First-principles data

Crystal; Space group; Case; Functional; Formation enthalpy [eV per atom]
VSnPtS6; Cm; sheet, 1 layer; rVV10; -0.49
Au3RuLa4; Pmm2, #25; -; PBEsol; -0.63